ordered Sn3Sb0.5As3.5 [#148] | DFT-r2SCAN | bulk modulus B0: 72 GPa
BiMgSiS4 [#126] | DFT-r2SCAN | bulk modulus B0: 19 GPa